{"formula": "CaMgTi2O6", "sg": "R3", "xc": "SOGGA", "remark": "doubtful", "hole mass (harmonic mean over directions) [m_e]": 1.939}